We ran r²SCAN on interstitial H near the interface of amorphous Al2O3 on amorphous InGaZnO4 (5.2 Å into the amorphous Al2O3 from interface 2, bonded to 1 O at charge +1, bonded to 3 Al at charge -1) (remark: one site in one model; its depth differs with its charge; the same calculation in HSE06 missed its lab check) and found that its Hubbard U of the defect level, U_eff, with q = 0 as the middle charge state is -3.11 eV. When the (211) surface of ZrC [Fm-3m] (15.4 Å slab, relaxed in the 1×1 cell, a cut that shares one atomic plane's atoms between the two sides, with C outermost on one side and Zr on the other, on the side cut with C outermost, for the C atom 0.44 Å below the outermost atom) is calculated with r²SCAN (remark: may depend on the slab's thickness; a molecule has left the face, so the crystal has begun to decompose; r2SCAN probably overstates the clean faces' magnetism), the outward displacement from the ideal bulk position is 0.14 angstrom, the in-plane displacement from the bulk position is 0.39 angstrom, the partial charge from Bader analysis is -0.88 e, the nearest-neighbour C-C distance is 1.283 angstrom and the atomic moment μat is 0.00 μ_B.